hexagonal PtMoSe$_2$Te$_2$ in P$\bar{6}$m2, #187 / LDA / density of states within about 0.2 eV of the Fermi level: 0.342 states/eV per atom
rutile TiO2 in P42/mnm, +2.25% biaxial strain in the (001) plane, other dimensions held / GW (G0W0 from PBE) / theoretical smallest direct gap: 3.041 eV; vs experiment: unstrained TiO2 (rutile, P42/mnm): smallest direct gap 3.2 eV
Co2FeCd in Fm-3m / revPBE / energy of formation: 0.24 eV/atom
AlYO3 in P3m1, at 2 GPa / PBEsol / lowest optical phonon at the zone centre (negative if imaginary): 145.3 cm⁻¹
MnAl2Te4 in Fmm2, -2.4% biaxial strain in the (001) plane / PBEsol (remark: doubtful: the gap is so narrow that the bands may be inverted) / mean electron mass: 0.69 m_e
tetragonal As$_2$O$_2$BrI in P4mm, #99 / PBE+D3(BJ) / energy of formation: -0.75 eV/atom
AgNi4In in P-6m2 / PBEsol / energy of formation: 0.15 eV/atom
orthorhombic Ba$_3$SnTi$_2$O$_9$ in Amm2, #38 / HSE06 (remark: doubtful: the step to a band edge, which was taken from another method's bands, may not hold here) / theoretical smallest direct gap: 4.261 eV